At the HSE06 level, Cr₂Mn₃Al [P4/mmm] (at 10 GPa) shows a calculated band gap of 0.00 eV.
At the HSEsol level, Ru5Pt3 [P-6m2] shows a calculated band gap of 0.00 eV.
At the r²SCANh level, Rb2Mg2H4ClF [I4/mmm] shows a calculated band gap of 3.31 eV.
According to TM, C₃IN [P2₁/m] (at 6 GPa) has a calculated band gap of 2.33 eV.